## thallium(III) chloride (TlCl$_3$) [P$\bar{6}$2c]
r2SCAN+rVV10 results
total magnetic moment per atom: 0.00 Bohr magnetons per atom

## La3InC [Pm-3m]
r2SCAN meta-GGA results
volume per atom: 29.0 Å³/atom

## Ru2VSi [P4/mmm]
r2SCAN meta-GGA results
total magnetic moment per atom: 0.00 Bohr magnetons per atom

## WSe2, doped with 10^19.5 cm⁻³ Nb, grown at 1100 °C with anion share 0.8
Our DFT code (r2SCAN) results
log₁₀ of the valence-band hole concentration in cm⁻³: 19.27
acceptor energy level: 0.0823 eV
supersaturation Δμ: -0.872 eV

## CuAl2-type NiTa$_2$ (101), spin-unpolarized
r2SCAN meta-GGA results
E$_{surf}$: 3.00 J/m2

## Y8N7 [Fm-3m], compare: mixture
DFT-LDA results
band gap calculated within the local density approximation: 0.00 eV

## La3PbB [Pm-3m], (100) surface
r2SCAN meta-GGA results
E$_{surf}$: 0.78 J/m2

## Pd$_2$ErSi$_2$ [I4/mmm]
r2SCAN meta-GGA results
remark: 4f levels left out
calculated energy band gap: 0.00 eV

## 0.95-µm-thick InP layer doped at 1 × 10¹⁵ cm⁻³
VASP (PBE) results
V$_{BD}$: 34.5 V
log10 tunneling leakage at breakdown: 1.57 A/cm²
field giving 10⁴ impact ionizations per hole per centimeter: 0.300 MV/cm

## Na2Si2O5 [P21/c]
DD-r2SCANH results
smallest vertical gap relative to the band gap E$_g$, both from DD-r2SCANH: 0.00 eV

## Al$_{13}$Ti$_5$Hf$_2$ [Pmmm], compare: mixture
GGA-PBEsol results
PBEsol band gap: 0.00 eV

## GaP containing 10^17.24 Zn atoms/cm³, grown at 710 °C and anion richness 0.5 (0 = anion-poor, 1 = anion-rich)
HSE (33% exact exchange) defect energies in mass action results
remark: an upper limit
log₁₀(compensating charge density/cm⁻³): 12